When a Sb (0001) coating on Si3N4 (10−10) (α-silicon nitride structure) is calculated with r²SCAN+rVV10, the interface distance d_int is 2.47 Å.
When bcc Nb (111) with an orthorhombic RuB2 (100) overlayer is calculated with r²SCAN+rVV10, the separation work is 4.43 J m-2, the shortest interfacial contact distance is 2.36 Å and the contact potential Vc is 1.26 eV.
When RuAl deposited on GaAs (001) is calculated with r2SCAN, the interfacial energy is 1.05 J m-2.
When amorphous SiO2/largely crystalline HfO2 with a mixed oxide layer of 50% Ce and 50% Gd at 10.9×10¹⁴ cations/cm² is calculated with r²SCAN with HSE06's opening (remark: a learned potential made the glass; this method failed its lab check; 4f levels left out), the calculated band gap of the slab is 2.696 eV.